r2SCAN+rVV10//rev-vdW-DF2 predicts that HCl(ads) → Cl(ads) + H(ads) on Mo(110) with 8.0 Cl atoms per nm² preadsorbed (in-plane cell area 1.12 nm²) (remark: the same calculation in rev-vdW-DF2 missed its lab check on clean surfaces' barriers; the layer rearranges into a higher form than its reference, and a lower one may exist; any barrier to entering the layer is left out; the saddle is mainly another motion than the bond's breaking) has an energy of the transition state relative to the gas-phase reactant of 0.28 eV.

RPBE//rev-vdW-DF2 gives HCHO(a) → HCO(a) + H(a) on the Ir(111) surface with a preadsorbed fluorine density of 13.6 atoms/nm² (in-plane cell area 1.03 nm²) (remark: any barrier to entering the layer is left out) an energy of the transition state relative to the gas-phase reactant of -0.01 eV.

rev-vdW-DF2 predicts that the reaction CH3CH(CH3)OH* → CH3CH(CH2)OH* + H* on Rh(111) precovered with 3.0 PF3 per nm² (1.01 nm² cell) (remark: this method missed its lab check on clean surfaces' barriers; any barrier to entering the layer is left out) has an energy of the transition state relative to the gas-phase reactant of -0.23 eV.

rev-vdW-DF2 gives the reaction Ru(tmm)(CO)3* → Ru(CO)3* + tmm* on Ru(0001) precovered with 10.1 H per nm² (1.59 nm² cell, tmm: trimethylenemethane) (remark: this method missed its lab check on clean surfaces' barriers; the search may have missed a lower arrangement of the layer; DFT didn't follow the whole path) an energy of the transition state relative to the gas-phase reactant of -2.28 eV.